{"compound": "RbCrSnS4", "space_group": "#6", "method": "r2SCAN+rVV10", "electron density of states mass [m_e]": 0.98, "effective density of conduction states at 300 K [per cm³]": 2.4e+19, "distance to the next conduction band of its spin [eV]": 0.00, "hole mass [m_e]": 1.3, "hole density of states mass [m_e]": 3.4, "effective density of valence states at 300 K [per cm³]": 1.6e+20}
{"compound": "Cs2RbHgH5", "space_group": "I4/mcm", "method": "HSE06 hybrid DFT", "calculated band gap [eV]": 3.58}
{"compound": "RbCaBrCl2", "space_group": "P4mm", "method": "r2SCAN+rVV10", "mean electron mass [electron masses]": 0.42}
{"compound": "Gd4Sb3", "space_group": "#220", "method": "r2SCAN+rVV10", "states at the Fermi level per eV per atom of its element (Gd 5d)": 0.22, "states at the Fermi level per eV per atom of its element (Gd 4f)": 0.001, "states at the Fermi level per eV per atom of its element (Sb 5s)": 0.002, "states at the Fermi level per eV per atom of its element (Sb 5p)": 0.035}
{"compound": "La2Pt3Zn2", "space_group": "Cmcm", "method": "r2SCAN meta-GGA", "unscreened plasma energy of free electrons [eV]": 2.96, "least unscreened plasma energy over polarisations [eV]": 2.84, "lowest plasmon [eV]": 12.67, "plasmonic quality −ε1/ε2 at 633 nm": 0.17, "sunlight absorbed by an opaque piece [%]": 43, "daylight through a 10 nm film [%]": 30}
{"compound": "CuMgSi2O6", "space_group": "#15", "method": "r2SCAN+U", "electrons per atom (filled shells, Cu 3d)": 9.2, "band centre from the valence band top (filled shells, Cu 3d) [eV]": -3.37, "electrons per atom (filled shells, Si 3p)": 0.9, "band centre from the valence band top (filled shells, Si 3p) [eV]": -5.17, "electrons per atom (filled shells, O 2p)": 5.2, "band centre from the valence band top (filled shells, O 2p) [eV]": -3.42}
{"compound": "YTa3O9", "space_group": "#11", "method": "r2SCAN meta-GGA", "bulk modulus [GPa]": 149}
{"compound": "orthorhombic copper diselenide", "method": "r2SCAN meta-GGA", "mean Bader basin volume (Cu) [Å³]": 12.1, "mean Bader basin volume (Se) [Å³]": 23.3}
{"compound": "Cs2RbOCl", "space_group": "#63", "method": "r2SCAN+rVV10", "electrons per atom (filled shells, Cl 3p)": 5.8, "band centre from the valence band top (filled shells, Cl 3p) [eV]": -3.86}
{"compound": "CeNI", "space_group": "#129", "method": "r2SCAN+rVV10", "elastic constant (C11) [GPa]": 138, "elastic constant (C12) [GPa]": 33.4, "elastic constant (C13) [GPa]": 16.0, "elastic constant (C33) [GPa]": 30.3, "elastic constant (C44) [GPa]": 14.1, "elastic constant (C66) [GPa]": 58.8}
{"compound": "Ce3NiSiS7", "space_group": "P63", "method": "r2SCAN meta-GGA", "electrons per atom (filled shells, Ce 5d)": 1.8, "electrons per atom (filled shells, Ce 4f)": 1.2, "band centre from the Fermi level (filled shells, Ce 4f) [eV]": -0.54, "electrons per atom (filled shells, Ni 3d)": 8.8, "band centre from the Fermi level (filled shells, Ni 3d) [eV]": -1.57, "electrons per atom (filled shells, Si 3p)": 2.1}
{"compound": "SrCu6Ga4", "space_group": "P-6m2", "method": "r2SCAN meta-GGA", "states at the Fermi level per eV per atom of its element (Sr 4d)": 0.66, "states at the Fermi level per eV per atom of its element (Cu 3d)": 0.12, "states at the Fermi level per eV per atom of its element (Ga 4s)": 0.057, "states at the Fermi level per eV per atom of its element (Ga 4p)": 0.46}
{"compound": "Ca3Au2", "space_group": "P4/mbm", "method": "r2SCAN meta-GGA", "remark": "metallic, and in good metals electrons carry most of the heat", "bulk over shear modulus": 2.59, "longitudinal sound speed [km/s]": 3.31, "transverse sound speed [km/s]": 1.67, "mean sound speed [km/s]": 1.88, "Debye temperature [K]": 186, "minimum lattice thermal conductivity [W/(m K)]": 0.41}
{"compound": "NaFeW2O8 (sodium iron double tungstate)", "space_group": "#13", "method": "r2SCAN+U", "mean Bader charge (Na) [e]": 0.90, "mean Bader charge (Fe) [e]": 1.99, "mean Bader charge (W) [e]": 3.16, "mean Bader charge (O) [e]": -1.15}
{"compound": "CaFeB4", "space_group": "#65", "method": "r2SCAN meta-GGA", "shear modulus [GPa]": 182, "Young's modulus [GPa]": 408, "Poisson ratio": 0.12, "density [g/cm³]": 4.09, "hydrostatic bulk modulus [GPa]": 179, "universal anisotropy index": 0.08}
{"compound": "NaNiRuF6", "space_group": "C2/m", "method": "r2SCAN+U", "magnetisation [T]": 0.083}